Computed values

| Crystal | System | Method | Remark | Result |
|---|---|---|---|---|
| the aqueous cleavage of the Si-Si bond of SiH(OH)-SiH2 in the ring SiH(OH)(SiH2)3 (a cluster model of amorphous silicon) by F⁻ | 3 further explicit waters, etchant at 1 mol/L, associative path | DLPNO-CCSD(T)/CBS//B3LYP-D4 plus ωB97M-V/SMD solvation | this method missed its lab check | maximum Gibbs energy rise from the reactants or any minimum to a later transition state at 25 °C 41.9 kJ mol⁻¹; common logarithm of the transition-state theory (TST) rate per bond per second in 1 molar etchant at 25 °C 5.4 |
| amorphous In-Ga-Zn oxide (In:Ga:Zn = 3:2:1) | Zn atom (bonded to 5 O; 3.52 Å from the defect) at an O vacancy (charge +2; the missing O was bonded to 3 In and 1 Ga; nearest metals Ga at 2.1 Å, In at 2.3 Å, In at 2.4 Å, In at 2.8 Å and Zn at 2.9 Å) | HSE06 on r²SCAN geometries | such values missed their lab check; a learned potential made the glass; includes a lasting rearrangement of the glass | zinc-67 quadrupolar coupling C_Q 26.8 MHz |
| Ge DB (Si3≡Ge•) near the relaxed-Si0.75Ge0.25(001)/SiO2 interface | 0.5 Å into the Si0.75Ge0.25 from interface 2, total charge +1, reaction: Ge-H + H in a bond of the channel → bare Ge + H2 | r²SCAN + transition-state theory with a kT/h prefactor | one path at one site in one model; the same calculation in HSE06 missed its lab check | log10 k_−1 (k_−1 in s⁻¹, reverse step, ZPE-corrected) at 125 °C 2.3; log10 k_−1 (k_−1 in s⁻¹, reverse step, ZPE-corrected) at 400 °C 6.9 |
| clean TiN(100) surface | reaction RuCp2 → C10H9Ru* + H* (by C-H scission, on the surface's metal atoms; RuCp2 = bis(cyclopentadienyl)ruthenium), A = 1.16 nm² per cell | r²SCAN+rVV10 | this method missed its lab check on barriers | energy barrier with respect to the adsorbed state 1.51 eV; E_TS − E(separated reactants) 0.74 eV |
| anatase TiO2(001) hydroxylated to 4.7 terminal OH groups/nm² | surface O atom (bonded to Ti, and to Hf of the adsorbate; 0.2 Å below the adsorbate-free surface's top heavy atom) beside the adsorbed product of the step O-H* + HfCl4 → O-HfCl3* + HCl, coverage 0.78 × 10¹⁴ cm⁻² | HSE06 ΔSCF on r²SCAN+rVV10 geometries | its lab check passed, but had no case like this; the real surface's full reconstruction is left out; the product may have lower forms | O 1s BE (vs. E_vac of the adsorbate-free surface, one-point calibration to experiment) 535.69 eV; ΔE_B(O 1s) relative to the substrate line -0.06 eV |
| sixth transition state in the aqueous cleavage of the Si-N bond of Si(NHSiH3)2F-NHSiH3 (a cluster model of silicon nitride) by water (helped by H3PO4) | 3 further explicit waters, etchant at 1 mol/L, associative path; at this point: Si-O breaks and H transfer | B3LYP-D4/C-PCM | - | Si–N distance to the leaving group 1.980 Å; absolute value of the imaginary frequency 591 cm⁻¹ |
| the gas-phase ligand exchange SiH(CH3)3 + Zn(C2H5)2 → Si(CH2CH3)(CH3)3 + ZnH(C2H5) | - | ωB97X-D3(BJ) | - | distance between the newly bonded Si and C atoms in the first product 1.88 Å; BO_Mayer(Si–C) of the new bond in product 1 1.07; Hirshfeld charge of Si in the first product 0.38 e; r_Zn–H (new bond in product 2) 1.54 Å; Zn–H Mayer bond order in the second product (new bond) 0.94; Hirshfeld charge of the zinc atom in the second product 0.41 e |
| bare amorphous InGaZnO4 | In atom (bonded to 2 C and N, and to O of the surface) of intact adsorbed (3-dimethylaminopropyl)dimethylindium, coverage 0.86 per nm² | r²SCAN ΔSCF on r²SCAN+rVV10 geometries | its lab check passed, but had no case like this; one small patch, and a learned potential made the glass; partly dissociated, with a bond stretched by over 18%; its calibration, in a metal, may not carry over; at best metastable, as a reacted form is lower | In 3d5/2 BE (vs. E_vac of the adsorbate-free surface, one-point calibration to experiment) 450.80 eV |